| Compound | System | Method | Remark | XPS chemical shift of Al 2p3/2 from the substrate component [eV] |
|---|---|---|---|---|
| am-Al<sub>2</sub>O<sub>3</sub> with a surface F concentration of 7.2 at./nm² | surface Al atom (bonded to 2 O and F, and to C of the adsorbate; 0.9 Å below the adsorbate-free surface's top heavy atom) beside reacted AlMe3 (split into C2H6Al (on F) and CH3 (on Al)), surface concentration Γ = 0.90 nm⁻² | PBEsol ΔSCF on r²SCAN+rVV10 geometries | its lab check passed, but had no case like this; one small patch, and a learned potential made the glass; the surface is metastable, as it has a lower form; other products may be lower | -0.41 |